SnCdCu2Te4 in I-42m, #121 / HSE06 with spin–orbit coupling / thermopower of the undoped material at 300 K assuming DOS-proportional scattering: -320 uV/K / thermopower of the undoped material at 600 K assuming DOS-proportional scattering: -277 uV/K / thermopower of the undoped material at 900 K assuming DOS-proportional scattering: -200 uV/K
La3SbN2 in Pmmn, at 300 K / r2SCAN / cutoff frequency for 50% of the phonon heat transport: 60 1/cm / cutoff frequency for 90% of the phonon heat transport: 159 1/cm
AlAgP2Se6 in C2, #5 / r²SCAN+rVV10 / ω_max: 482 1/cm / first moment of the normalized phonon density of states: 189 1/cm / Debye temperature from the first moment of the phonon density of states: 363 K / max. phononic bandgap width: 58 1/cm / ZPVE: 35.2 meV atom⁻¹ / constant-volume specific heat capacity at 298 K: 0.339 kJ/(kg K)
CuGd2RbS4 in Cmcm, #63 / r2SCAN / ω_max: 327 1/cm / highest zone-centre LO frequency: 324 1/cm / first moment of the normalized phonon density of states: 167 1/cm / Debye temperature from the first moment of the phonon density of states: 320 K / max. phononic bandgap width: 33 1/cm / ZPVE: 31.0 meV atom⁻¹
Ag4Zn5 in I4/mmm / r2SCAN / T_c assuming an effective Coulomb repulsion μ* of 0.10: 0.45 K / T_c assuming an effective Coulomb repulsion μ* of 0.16: 0.00 K
CuTe2Br in P21/c, #14, conduction electrons / r²SCAN with spin–orbit coupling (remark: The undoped crystal's own electrons and holes change the coefficient by 10 μV/K or more up to 10¹⁸ per cm³ at 600 K and up to 10¹⁹ at 900 K, and the second set's often at heavier doping and lower temperature too. Those values hang on the gap, and on giving electrons and holes the same relaxation time. r2SCAN usually makes a gap too narrow. HSE06 gives these bands a gap of 1.25 eV) / peak τ-scaled power factor σS²/τ at 300 K under the constraint abs(S) ≥ 100 μV K⁻¹: 7.0 ×10¹⁰ W/(m K² s)
TiFeSb in F-43m / r2SCAN (remark: without LO-TO splitting) / top zone-centre optical mode: 261 1/cm
BiGa4As3 in P-43m, #215 / r²SCAN+rVV10 (remark: may be too low, without LO-TO splitting) / ω_max: 261 1/cm
MnLiF4 in P21/c, #14 / r²SCAN+U / energy above the ground-state hull: 0.0 meV atom⁻¹ / density: 3.50 g/cc
Y2Ca3Si3O12 in Ia-3d, #230 / r2SCAN / ω_max: 978 1/cm / first moment of the normalized phonon density of states: 420 1/cm / Debye temperature from the first moment of the phonon density of states: 807 K / max. phononic bandgap width: 203 1/cm / ZPVE: 78.2 meV atom⁻¹ / constant-volume specific heat capacity at 298 K: 0.616 kJ/(kg K)
La2C3N6 in C2/m, #12 / HSE06 / high-frequency relative permittivity: 3.97 / index of refraction (n): 1.99 / optical anisotropy Δn: 0.631 / normal-incidence reflectivity from ε_∞: 0.110 / optical polarizability: 19.6 Å³ per formula unit
Li3SbO4 in P2/c / r2SCAN / rms displacement of O along the a axis at 298 K: 0.080 angstrom / u_rms(O) along b at 298 K: 0.080 angstrom / √⟨u_c²⟩ of O at 298 K: 0.077 angstrom
V7S8 in P-1, at 600 K / r2SCAN / frequency ω at which the normalized cumulative κ_L of 100 nm grains reaches 50%: 83 1/cm / frequency ω at which the normalized cumulative κ_L of 100 nm grains reaches 90%: 163 1/cm
zinc-blende InSb in F-43m, holes / HSE06 with spin–orbit coupling / peak τ-scaled power factor σS²/τ at 600 K under the constraint abs(S) ≥ 100 μV K⁻¹: 12 ×10¹⁰ W/(m K² s) / peak τ-scaled power factor σS²/τ at 900 K under the constraint abs(S) ≥ 100 μV K⁻¹: 26 ×10¹⁰ W/(m K² s)
Rh2S3 in Pbcn, S 2p3/2 core level / HSE06 / core-level binding energy referenced to the VBM: 161.39 eV
NZP (NaZr2(PO4)3) in R-3c, #167, conduction electrons / HSE06 with spin–orbit coupling (remark: The electrons are so heavy that they may hop rather than move in bands, which the calculation assumes) / maximum power factor per unit relaxation time (PF/τ) at 300 K: 4.5 ×10¹⁰ W/(m K² s) / maximum power factor per unit relaxation time (PF/τ) at 600 K: 5.0 ×10¹⁰ W/(m K² s) / maximum power factor per unit relaxation time (PF/τ) at 900 K: 6.1 ×10¹⁰ W/(m K² s)